[r2SCAN meta-GGA] Ni2AuBi (F-43m): density of states within about 0.2 eV of the Fermi energy = 0.810 states/eV per atom, average Fermi velocity = 3.763 10⁵ m/s